DFT-PBEsol run on NaLi2Sc3N3Cl3 in #8, (010) facet, 10.0 Å film finished: IP = 4.64 eV